Calculated properties

## CH<sub>3</sub>CH<sub>2</sub>O/Pt(111)
rev-vdW-DF2 results
shortest O–Pt bond length between adsorbate and surface: 2.17 Å
intramolecular C–H bond length of the adsorbed species: 1.10 Å
intra-adsorbate C–C bond length: 1.51 Å
intramolecular C–O bond length of the adsorbed species: 1.46 Å